First-principles data

| Crystal | Symmetry | Method | Result |
|---|---|---|---|
| RuTaO4 | I41md | r2SCAN | resistivity–mean free path product along the worst axis 467 ×10⁻¹⁶ Ω m²; transport spin polarization -100 % |
| VRh5Ir6 | Immm | r2SCAN | resistivity–mean free path product along the worst axis 9.71 ×10⁻¹⁶ Ω m² |
| Y5PtGa2 | I4/mcm | r2SCAN | resistivity–mean free path product along the worst axis 44.7 ×10⁻¹⁶ Ω m² |
| SmIr4B4 | P42/n | r2SCAN | resistivity–mean free path product along the worst axis 52.4 ×10⁻¹⁶ Ω m² |
| V4W3Ru | Pmmm | r2SCAN | resistivity–mean free path product along the worst axis 11.9 ×10⁻¹⁶ Ω m² |
| La2Ir3CuAs4 | P-4m2 | r2SCAN | resistivity–mean free path product along the worst axis 43.7 ×10⁻¹⁶ Ω m² |
| Sc3Ti | Pmm2 | r2SCAN | resistivity–mean free path product along the worst axis 78.5 ×10⁻¹⁶ Ω m² |
| Ca4PdAg | C2/c | r2SCAN | resistivity–mean free path product along the worst axis 32.7 ×10⁻¹⁶ Ω m² |
| Ag5Se2F2 | C2/m | r2SCAN | resistivity–mean free path product along the worst axis 291 ×10⁻¹⁶ Ω m² |
| Ba2PdGa3Ge4 | P-4m2 | r2SCAN | resistivity–mean free path product along the worst axis 124 ×10⁻¹⁶ Ω m² |
| VW2Cr | P4/mmm | r2SCAN | resistivity–mean free path product along the worst axis 10.4 ×10⁻¹⁶ Ω m² |
| Ca8RhZn2 | C2/m | r2SCAN | resistivity–mean free path product along the worst axis 27.5 ×10⁻¹⁶ Ω m² |
| Sn6SbAs2Te3 | C2/m | r2SCAN+rVV10 | resistivity–mean free path product along the worst axis 16.5 ×10⁻¹⁶ Ω m² |
| SrAm3V4O16 | P-4m2 | r2SCAN | resistivity–mean free path product along the worst axis 188 ×10⁻¹⁶ Ω m²; transport spin polarization 43 % |
| Mg6InGa5 | Immm | r2SCAN | resistivity–mean free path product along the worst axis 9.86 ×10⁻¹⁶ Ω m² |
| Ca2Pd | P-62m | r2SCAN | resistivity–mean free path product along the worst axis 28.0 ×10⁻¹⁶ Ω m² |
| Ta5W3 | Cmmm | r2SCAN | resistivity–mean free path product along the worst axis 7.91 ×10⁻¹⁶ Ω m² |
| Zr5Al3C | P63/mcm | r2SCAN | resistivity–mean free path product along the worst axis 41.8 ×10⁻¹⁶ Ω m² |
| Hf2FeCoRh2Al2 | P-4m2 | r2SCAN | resistivity–mean free path product along the worst axis 37.8 ×10⁻¹⁶ Ω m² |
| Sr8Pd3In4N5 | Immm | r2SCAN | resistivity–mean free path product along the worst axis 257 ×10⁻¹⁶ Ω m²; transport spin polarization 22 % |
| Y2NiSi | P21/m | r2SCAN | resistivity–mean free path product along the worst axis 125 ×10⁻¹⁶ Ω m² |
| Hf6CrAl2 | P-62m | r2SCAN | resistivity–mean free path product along the worst axis 49.1 ×10⁻¹⁶ Ω m² |
| SrPt3In2 | P6/mmm | r2SCAN | resistivity–mean free path product along the worst axis 35.7 ×10⁻¹⁶ Ω m² |
| CaCuP | I41md | r2SCAN | resistivity–mean free path product along the worst axis 63.7 ×10⁻¹⁶ Ω m² |